Calculated properties

r2SCAN run on orthorhombic MgNb₂O₆ (magnesium niobate) (Pbcn), at 300 K finished: median free path ℓ of the phonons that carry heat = 37 nm, κ-weighted median phonon speed = 3.4 km/s, median τph (heat carriers) = 10 ps